First-principles data

AlZnMn2 (space group P4/mmm) was studied in r2SCAN, where its magnetization M equals 0.00 Bohr magnetons per atom.